free-standing ($\bar{1}$11) slab of monoclinic (P21/c) ZrO$_{2}$ with 5 cation layers, with 6 adsorbed H$_{2}$O per face in a 44 Å² surface unit cell
functional: r²SCAN+rVV10
remark: not checked against measurements
interlayer relaxation between cation layers 1 and 2 relative to the bulk (numbered from the surface, averaged over both faces): 0.0 %

slab model of the cubic HfO$_{2}$ (100) surface (Fm-3m, free-standing, 6 cation layers), with 1 adsorbed H$_{2}$O per face in a 25 Å² surface unit cell
functional: r²SCAN+rVV10
remark: not checked against measurements; the film left that phase as it relaxed, and what it became depends on the search
interlayer relaxation between cation layers 1 and 2 relative to the bulk (numbered from the surface, averaged over both faces): 3.1 %
interlayer relaxation between cation layers 2 and 3 relative to the bulk (numbered from the surface, averaged over both faces): 3.8 %
interlayer relaxation between cation layers 3 and 4 relative to the bulk (numbered from the surface, averaged over both faces): 3.6 %